Crystal	Symmetry	Functional	Result
LaAl2Ge2	I4/mmm	r2SCAN	real part of the dielectric constant at a wavelength of 633 nm 9.3; ε_2 at 633 nm 24
CoSnS	P2_1/c	r2SCAN	energy above hull (E_hull) 4 meV per atom; E_coh per atom 4.00 eV atom⁻¹; mass density 7.03 g/cm³; formation energy with SOC -0.351 eV atom⁻¹